compound & space group & system & theory & result \\
\hline
Cs3LaThSnS6 & P6322 & - & r²SCAN+rVV10 & calculated E$_{gap}$ 2.19 eV \\
pyrite-type palladium diarsenide (100) surface & - & slab: large & DFT-r2SCAN & r²SCAN adsorption energy of O 1.25 eV; CO adsorption energy (r2SCAN) -0.61 eV; r2SCAN adsorption energy of O relative to that of CO 1.86 eV \\